Calculated properties

- In5GaAs3Sb3 in P3m1: r2SCAN0 calculated E_gap 0.59 eV
- Ge1 O4 Si1 in Cm, #8: HSE06 highest Γ-point phonon frequency of the simulation cell 1113 cm^-1, mixing enthalpy with respect to I-4 SiO2 and I-4 GeO2 8.891 meV/atom
- Al1 Ni2 Sb1 Zr2 in I-42d, #122: HSE06 V/N 18.0 A^3/atom
- Br2 Nb1 Te2 in P-1, #2: rVV10 lowest zone-center optical phonon frequency (negative if imaginary) 55.66 cm^-1